First-principles data

tetragonal Sc3Zn2In (#123) by r²SCAN => computed bandgap energy 0.0 eV
rhombohedral Mg2Co3MnS8 (#166) by r²SCAN => Fermi-level density of states 0.22 per eV per atom